First-principles data

HSE06 run on oxygen vacancy near the a-Y₂O₃/a-SiO₂ interface, distance to interface 1 = 1.3 Å, in a-Y₂O₃, Y coordination number 4 (remark: one site in one model; the glass itself may hold the carrier; this method missed its lab check) finished: defect level (+1/0) above E_V of a-Y₂O₃ = 4.20 eV, (+1/0) charge transition level below the CBM of amorphous Y₂O₃ = 0.95 eV, defect level (+1/0) above E_V of a-SiO₂ = 5.66 eV, (+1/0) charge transition level below the CBM of amorphous SiO₂ = 1.81 eV